Simulation summary

r2SCAN+rVV10 run on OH-terminated amorphous HfO2 (6.7 OH nm⁻²), reaction HfCl4 → HfCl3* + Cl* at a full inhibitor layer of 1,2-ethanedithiol (bound by ethanedithiol + OH* → C2H5S2* + H2O; 3.3 per nm²), 1.19 nm² surface unit cell (remark: one patch of a glass that a learned potential made) finished: d(Hf–O) of the reacting pair at the TS = 2.43 Å, transition-state Cl-Hf distance of the reacting pairs, shorter of the two = 2.58 Å, larger reactive Cl-Hf separation at the transition state = 3.23 Å
r2SCAN+rVV10 run on clean Cu(111), reaction [C2H3O2]* + Hf(OiPr)4 → OiPr* + [C2H3O2]Hf(OiPr)3* (Hf(OiPr)4 = tetraisopropoxohafnium) at a full inhibitor layer of acetic acid (bound by AcOH → C2H3O2* + ½ H2; 6.7 per nm²), 1.48 nm² surface unit cell finished: transition-state Hf-O distance of the reacting pairs, shorter of the two = 2.06 Å, larger reactive Hf-O separation at the transition state = 3.08 Å, d(O–Cu) of the reacting pair at the TS = 1.98 Å